| crystal | space group | system | functional | remark | result |
|---|---|---|---|---|---|
| fluorine-terminated m-HfO₂(1̄11) with a F surface density of 18.3 nm⁻² | - | reaction Hf* + 4 F* + 2 Sn(acac)2(g) → Hf vacancy + HfF2(acac)2(g) + 2 SnF(acac)(g) at a top Hf atom (originally bonded to already come out onto the surface, 6.3 Å from its site, and has 6 F), rebuilt surface structure, A_cell = 1.31 nm² | r2SCAN+rVV10 | this method missed its lab check on which materials etch; the surface has many rebuilt forms, and lower ones may exist; the surface is metastable, as it has a lower form | overall reaction energy per atom removed 1.82 eV |
| Al vacancy on Al-terminated D513 Cu2Al3(0001) | - | top atoms rearranged into the most stable geometry found in the bulk-terminated surface cell | DFT-PBEsol | not checked against measurements; this form of the face wouldn't be stable in equilibrium | effective formation energy (against the bulk, stoichiometric crystal at 300 °C) 1.06 eV |
| melt-quenched amorphous InGaZnO₄ (quench rate 3 K/ps) | - | Zn atom (neighbours O at 1.85, 1.87 and 2.00 Å; nearest metal Ga at 3.04 Å; 2.22 Å from the defect) at an O vacancy (charge +2; the missing O was bonded to 1 In, 1 Ga and 2 Zn; nearest metals Zn at 2.2 Å, In at 2.5 Å, Ga at 2.7 Å, Zn at 3.0 Å and In at 3.5 Å) | LAK on r2SCAN geometries | such values missed their lab check; a learned potential made the glass; includes a lasting rearrangement of the glass | quadrupole coupling C_Q of ⁶⁷Zn 51.5 MHz; field-gradient asymmetry η 0.56 |
| HfO₂(001) (monoclinic, clean surface) | - | reacted TiCl4 (split into Cl3Ti (on Hf and O) and Cl (on Hf)), coverage 0.95 × 10¹⁴ cm⁻² | r2SCAN on r2SCAN+rVV10 geometries | the surface is metastable, as it has a lower form; other products may be lower | shift of the vacuum level by the adsorbate (relative to the adsorbate-free surface) 0.37 eV |
| the gas-phase dissociation C2H5Cl → CH2Cl + CH3 | - | parent molecule: chloroethane | B2GP-PLYP-D3(BJ)//ωB97X-D3(BJ) | not checked against measurements | bond dissociation energy at 0 K 3.68 eV |
| anatase TiO₂ supercell of 8 formula units with 2 Sc and 2 Sb substituting for Ti | - | lowest-energy arrangement identified, zero stress, space group P2221, ideal anatase setting with a ≤ b, monodomain, clamped (constant-strain) response at 0 K | DFT-PBEsol | the same calculation in r2SCAN+rVV10 missed its lab check | lowest principal static permittivity 18.2; middle principal static permittivity 20.1; highest principal static permittivity 21.5 |
| amorphous In-Ga-Zn oxide (In:Ga:Zn = 4:2:3) | - | O atom (bonded to 2 In, 1 Ga and 1 Zn; 3.55 Å from the defect) at interstitial H (charge +1; as a hydroxyl; nearest metals Zn at 2.4 Å, In at 2.5 Å, Zn at 2.6 Å, In at 2.7 Å and Ga at 3.0 Å) | DFT-r2SCAN | such values missed their lab check; a learned potential made the glass | quadrupole coupling C_Q of ¹⁷O 2.36 MHz; field-gradient asymmetry η 0.31 |
| potassium–chromium neutral-atom pair in isolation | - | lowest-lying state found, central collision (b = 0), energy in the centre-of-mass frame | scalar-relativistic ωB97M-V | not checked against measurements | distance of closest approach (at 1 eV) 2.111 Å; distance of closest approach (at 3 eV) 1.851 Å; distance of closest approach (at 10 eV) 1.527 Å; distance of closest approach (at 30 eV) 1.237 Å; distance of closest approach (at 100 eV) 0.932 Å; distance of closest approach (at 300 eV) 0.704 Å |
| gaseous SiCl⁻ | - | triplet, anion of: chlorosilylidyne radical | PBE0-D3(BJ)//ωB97X-D3(BJ) | the singlet is spin-contaminated, so the true gap is probably about twice this | electronic energy of the singlet relative to the triplet 0.21 eV |
| m-ZrO₂ | - | C interstitial defect (Cᵢ), in the most stable geometry along its diffusion pathway | DFT-HSE06 | a rival form or path lies close; not checked against measurements | lowest principal value of the elastic dipole (positive if it expands the crystal) (charge +4, Fermi level at the valence band top) 9.3 eV; middle principal value of the elastic dipole (positive if it expands the crystal) (charge +4, Fermi level at the valence band top) 13.0 eV; highest principal value of the elastic dipole (positive if it expands the crystal) (charge +4, Fermi level at the valence band top) 28.2 eV |
| gaseous CoF(CO)2 | - | name: dicarbonylfluorocobalt | CCSD(T)//ωB97X-D3(BJ) | not checked against measurements | vertical ionization energy 9.14 eV; vertical electron affinity 1.42 eV; adiabatic electron affinity 1.91 eV; anion vertical detachment energy 2.06 eV |
| Si(100)-(2×1) with every dimer capped by one OH and one H, the OH groups aligned on one side of the row | - | C atom (in C5H9N2, which has no bond to the surface; bonded to 3 H and N; C-N 1.46 Å) of reacted 1,3-dimethylimidazol-2-ylidene (turned into C5H9N2 (with H from the slab, with no bond to the surface)), coverage 0.85 × 10¹⁴ cm⁻² | r2SCAN+rVV10 | other products may be lower | bond length C-H 1.09 Å; height above the adsorbate-free surface's top heavy atom 1.1 Å |
| Ru atom inserted into amorphous Al₃O₃N | - | +4 charge state, Fermi level at the middle of the gap, averaged over supercells using the most stable site in each | r2SCAN+rVV10 on r2SCAN geometries | not checked against measurements; a learned potential made the glass | solution energy (against bulk Ru) 6.70 eV; solution energy (against a free Ru atom) 0.03 eV |
| I_Rh defect 1.8 Å below the Rh(100) surface | - | - | RPBE on rescaled rev-vdW-DF2 geometries | the same calculation in rev-vdW-DF2 missed its lab check on pure metals; metastable, as the impurity lies over 1 eV lower away from the site | substitution energy (I taken from gaseous HI minus ½ H2, Rh returned to solid Rh) 2.40 eV; segregation energy (from the like site 3.7 Å deep, negative if this site is favored) -0.36 eV |
| a-InGaZnO (In:Ga:Zn = 1:2:1) | - | O atom (neighbours Zn at 1.98 Å (which has 5 O), Ga at 2.01 Å (5 O), In at 2.18 Å (5 O), In at 2.25 Å (5 O); 2.79 Å from the defect) at an O vacancy (charge +2; the missing O was bonded to 3 In; nearest metals In at 2.3 Å, In at 2.5 Å, In at 2.7 Å, Ga at 3.3 Å and Ga at 3.9 Å), smeared by 1 eV, energy axis anchored to the peak position measured for ZnO | r2SCAN with half a core hole | such values missed their lab check; a learned potential made the glass | onset of the O K-edge absorption (where the cross-section reaches 0.25 Mb) 530.82 eV; centroid of the O K-edge absorption (over 528 to 548 eV) 538.61 eV; peak energy of the O K-edge absorption (1st of 4 peaks) 535.7 eV; peak energy of the O K-edge absorption (2nd of 4 peaks) 537.8 eV; peak energy of the O K-edge absorption (3rd of 4 peaks) 540.1 eV; peak energy of the O K-edge absorption (4th of 4 peaks) 542.3 eV |
| one Pd adatom on free-standing monolayer 1H-MoS₂ with a pore made by emptying the three S columns around one ring | - | - | r2SCAN+rVV10 | this method missed its lab check | binding energy (at its deepest site, against the free atom, positive if bound) 4.74 eV; energy relative to the free atom (at the transition state for passing through) -3.27 eV; energy relative to bulk Pd (at its deepest site) -0.30 eV; energy relative to bulk Pd (at the transition state for passing through) 1.17 eV; energy relative to an adatom on the pristine sheet (at its deepest site) -2.09 eV; energy relative to an adatom on the pristine sheet (at the transition state for passing through) -0.62 eV |
| reaction RhCp(CO)2* + H* → Rh(CO)2* + CpH* on Al/Rh-terminated RhAl(110) | - | - | rev-vdW-DF2 | this method missed its lab check; the saddle has no imaginary mode on a rigid slab; the saddle is only one stage's, and another may be higher; the barrier may be too low, as DFT didn't follow the whole path; DFT didn't follow the whole path | activation barrier from the separately adsorbed reactants 1.06 eV |
| bare Ru(0001) | - | reaction [CHO2]* + Hf(NMe2)4 → NMe2* + [CHO2]Hf(NMe2)3* (Hf(NMe2)4 = tetrakis(dimethylamido)hafnium) at a full inhibitor layer of HCOOH (bound by HCOOH → CHO2* + ½ H2; 7.6 per nm²), less one molecule per cell,, 1.57 nm² cell, gas at 10 Pa | transition-state theory on optB88-vdW//r2SCAN+rVV10 | not checked against measurements; from a constrained structure, not a true saddle; the product can fall back, so it assumes a further step that takes 1 s; with estimated vibrations | log10 of the net rate per site in s⁻¹, ignoring competing reactions (150 °C) -12.0; log10 of the net rate per site in s⁻¹, ignoring competing reactions (250 °C) -11.1; log10 of the net rate per site in s⁻¹, ignoring competing reactions (350 °C) -11.5 |
| gas-phase DEA reaction FeOCl₂ + e⁻ → FeCl₂⁻ + O | - | - | ωB97M-V//ωB97X-D3(BJ) | not checked against measurements; unsure, as CCSD(T) disagrees | thermochemical threshold energy at 0 K -0.32 eV |
| gas-phase reaction MgI2 → MgI + I | - | - | a collision-limit estimate on PBE0-D3(BJ) | not checked against measurements | log10 of an upper bound on the high-pressure rate constant in s⁻¹ (200 °C) -18.5; log10 of an upper bound on the high-pressure rate constant in s⁻¹ (300 °C) -12.4; log10 of an upper bound on the high-pressure rate constant in s⁻¹ (400 °C) -8.1 |
| hexagonal BN | - | O incorporated on the N sublattice (O_N) | DD-RSH-CAM | this method missed its lab check | highest stable charge 1 e; lowest stable charge -1 e |
| Ir | - | substitutional Ga (Ga_Ir) | DFT-PBEsol | this method missed its lab check | isotropic principal value of the elastic dipole (positive if it expands the crystal) 0.0 eV |
| gaseous SiFCl2⁻ | - | singlet, anion of: dichlorofluorosilyl radical | ωB97X-D3(BJ) | - | Hirshfeld charge on the Si atom -0.03 e; Hirshfeld charge on the F atom -0.28 e; Hirshfeld charge on each Cl atom -0.35 e |
| T-phase (P4mm) PbTiO₃ (001) layer between two grounded Pt (001) contacts | - | 17 cation planes thick, ending in PbO, fcc Pt strained to fit the film, single domain, with Ba in place of all the outermost cations at its top interface, polarized toward the top interface, planes counted from the interface that the polarization points away from | r2SCAN+rVV10 | not checked against measurements | out-of-plane polar cation-anion offset in cation plane 7 0.34 Å; out-of-plane polar cation-anion offset in cation plane 8 0.26 Å; out-of-plane polar cation-anion offset in cation plane 9 0.33 Å; out-of-plane polar cation-anion offset in cation plane 10 0.26 Å; out-of-plane polar cation-anion offset in cation plane 11 0.34 Å; out-of-plane polar cation-anion offset in cation plane 12 0.26 Å |
| boron–calcium neutral-atom pair in isolation | - | state: lowest found, ratio: interaction energy / unscreened nuclear repulsion energy | scalar-relativistic r2SCAN | not checked against measurements | screening function (1.4 Å apart) 0.00485; screening function (1.5 Å apart) 0.00348; screening function (1.6 Å apart) 0.00237; screening function (1.8 Å apart) 8.33e-05; screening function (2 Å apart) -0.00152; screening function (2.2 Å apart) -0.00234 |
| Cu₂O(100) with a bridging OH density of 5.6 nm⁻², as a model of the native oxide on Cu | - | reaction O-H* + AlMe2(OiPr) → O-AlMe2* + iPrOH (AlMe2(OiPr) = isopropoxodimethylaluminium), surface cell area 1.43 nm² | r2SCAN+rVV10 | not checked against measurements | reaction energy (from the separated reactants to the adsorbed products) -2.08 eV; reaction energy (from the separated reactants to the separated products) -0.83 eV; desorption energy of the gaseous product 1.24 eV |
| clean NiAl(110) | - | C atom (bonded to O and Ni; one of 2 alike) of intact adsorbed Ni(CO)4, coverage 1.08 × 10¹⁴ cm⁻² | RPBE ΔSCF on r2SCAN+rVV10 geometries | not checked against measurements; partly dissociated, with a bond stretched by over 18%; at best metastable, as a reacted form is lower | core-level C 1s binding-energy shift (relative to C bonded to O and Ni in gaseous Ni(CO)4, after adding the adsorbate-free surface's work function) -2.78 eV |
| the aqueous cleavage of the Si-O bond of Si(OH)2-O in the ring Si(OH)2O(SiH2O) (a cluster model of strained SiO2) by HF with H3O⁺ | - | 3 further explicit waters, etchant at 1 mol/L, its parts already together, associative path | r2SCAN-D4/SMD//B3LYP-D4 | this method missed its lab check | Gibbs energy barrier at 25 °C (largest rise from the reactants or any minimum reached first) 32.4 kJ/mol; log10 of the Eyring rate per bond in s⁻¹ (25 °C, 1 mol/L of preassociated etchant) 7.1 |
| Au_Ta in a-Ta₄N₅ | - | average over sites | DFT-r2SCAN | not checked against measurements; a learned potential made the glass; some hops differ from the host atom's; only 2 sites gave a value; sites were chosen for an easy hop of the host's atom | binding energy to a neighbouring Ta vacancy (positive if they attract) -0.83 eV |
| wurtzite Al₀.₇₅Sc₀.₂₅N doped with 16.7% La on the cation sites | - | (0001) film, -2% biaxial strain, one Al₂₈Sc₁₂La₈N₄₈ SQS | DFT (LDA) | not checked against measurements | static permittivity perpendicular to c (at fixed strain) 13.65; static permittivity along c (at fixed strain) 16.00 |
| LiPt | P6̄m2 | DFT-r2SCAN optimised crystal structure | DFT-HSE06 | - | ballistic conductance per area (across the (0001) plane) 0.256 ×10¹⁵ S/m²; ballistic conductance per area (across the (10-10) plane) 0.907 ×10¹⁵ S/m²; ballistic conductance per area (across the (11-20) plane) 0.955 ×10¹⁵ S/m²; ballistic conductance per area (across the (10-11) plane) 0.813 ×10¹⁵ S/m² |
| neon–palladium neutral-atom pair in isolation | - | spin-polarized (unrestricted), lowest state found | scalar-relativistic r2SCAN | - | net number of unpaired spins (0.5 Å apart) 0.00; net number of unpaired spins (0.7 Å apart) 0.00; net number of unpaired spins (0.8 Å apart) 0.00; net number of unpaired spins (0.9 Å apart) 0.00; net number of unpaired spins (1 Å apart) 0.00; net number of unpaired spins (1.1 Å apart) 0.00 |